r2SCAN run on CoNi2Si6 (No. 71), Al_Si defect (next to 2 Co and 2 Ni), 1 of 24 replaced finished: average DOS within approximately ±0.4 eV of the Fermi level = 0.150 states/eV per atom
MS2 run on (001) rock-salt AlAs surface (No. 225), film 15.8 angstroms in thickness (remark: doubtful: it includes the strain energy of another functional's geometry) finished: E_surf = 0.51 J/m2
LDA run on Al3Ga (No. 65) finished: average DOS within approximately ±0.4 eV of the Fermi level = 0.394 states/eV per atom
PBE run on (110) O4SiZr surface (No. 141), film 7.1 angstroms in thickness finished: mean NN distance = 1.734 Å, extent of the slab's atomic coordinates along the surface normal = 6.604 Å, minimum interatomic distance = 1.639 Å
PBE run on Ag3CuI4 (No. 215) finished: calculated density = 5.441 g/cc, mean NN distance = 2.730 Å, a = 6.488 Å, average distance from Ag to its 4 nearest neighbors = 2.867 Å
PBEsol run on Hg3MgO3S (No. 156) (remark: doubtful) finished: Voigt–Reuss–Hill shear modulus = 5.42 GPa, isotropic Young's modulus in the Voigt–Reuss–Hill (VRH) scheme = 15.92 GPa, C11 = 101.0 GPa, C12 = 82.66 GPa, C13 = 69.43 GPa, C33 = 91.84 GPa
PBE run on (11-20) AlGa2InSb4 surface (No. 160), film 6.6 angstroms in thickness finished: E_vac − E_VBM = 4.65 eV
PBEsol run on LaLiSb2 (No. 129) finished: calculated band-gap energy = 0.00 eV
HSE03 run on HfO8TiZr2 (No. 3) finished: calculated width of the largest electronic gap close to EF = 4.318 eV, calculated energy gap between occupied and unoccupied states = 4.318 eV
r2SCAN run on Si2V, (0001) slab, roughly 8 Å in thickness, outermost V sites occupied by Ta finished: average DOS within approximately ±0.2 eV of the Fermi level = 0.675 states/eV per atom
PBEsol run on (100) NiPdSi2 surface (No. 4), film 4.5 angstroms in thickness finished: mean NN distance = 2.373 Å, extent of the slab's atomic coordinates along the surface normal = 2.631 Å, minimum interatomic distance = 2.324 Å
HSE06 run on PbAl2HfO6 (P-3m1), (11-20) surface, 5.2 Å film finished: calculated band-gap energy = 3.12 eV